Simulation summary

formula, space group, system, theory, remark, result
GeSi9C2, Cm, (010) plane strained biaxially by -3%, AM05, -, density of states within about 0.4 eV of the Fermi energy 0.114 states/eV per atom
WMoAl10, P312, at 16 gigapascals, r2SCAN, -, density of states within about 0.4 eV of the Fermi energy 0.159 states/eV per atom
TiZn2, P63/mmc, -1% uniaxial strain along [11-20], TPSS, -, density of states within about 0.4 eV of the Fermi energy 0.658 states/eV per atom; spin polarisation near the Fermi level -13.26 %; largest single-site spin moment (m_max) 0.955 μB
V2TaNbO8, C2/m, (100) plane strained biaxially by +3%, LDA, -, density of states within about 0.4 eV of the Fermi energy 0.593 states/eV per atom; spin polarisation near the Fermi level 74.11 %; largest single-site spin moment (m_max) 1.538 μB; avg. in-plane stress (+ = tension) 7.525 GPa
In, R-3m, -, PBE+D3, doubtful, density of states within about 0.4 eV of the Fermi energy 0.444 states/eV per atom
VHfTaC3, P-3m1, "P-3m1 chemical order, 17% hetero-pairs", PBE, -, "density of states within about 0.4 eV of the Fermi energy 0.366 states/eV per atom; E − E(P-3m1 order, 33% unlike pairs) 13.63 meV per atom"
C36 TaCo2, P63/mmc, -, r2SCAN, -, density of states within about 0.4 eV of the Fermi energy 1.228 states/eV per atom; spin polarisation near the Fermi level -10.12 %; largest single-site spin moment (m_max) 1.456 μB
CSi5, P-6m2, "+1% (0001) biaxial strain, out-of-plane dimension fixed", revTPSS, -, density of states within about 0.4 eV of the Fermi energy 0.124 states/eV per atom
V5B2Si, I4/mcm, +1.2% uniaxial strain along [100], PBEsol, -, density of states within about 0.4 eV of the Fermi energy 0.486 states/eV per atom; E_strained − E_unstrained 2.153 meV per atom; uniaxial tensile stress (negative in compression) 5.280 GPa
MgFeCr4O8, Imm2, -, PBEsol, doubtful, density of states within about 0.4 eV of the Fermi energy 0.238 states/eV per atom; spin polarisation near the Fermi level -97.26 %
α-AgF2, -, (001) plane strained biaxially by +1%, LDA, -, density of states within about 0.4 eV of the Fermi energy 0.530 states/eV per atom
Ta5Nb2Ru7, P4/mmm, (001) plane strained biaxially by +3%, PBEsol, -, density of states within about 0.4 eV of the Fermi energy 1.018 states/eV per atom; avg. in-plane stress (+ = tension) 7.360 GPa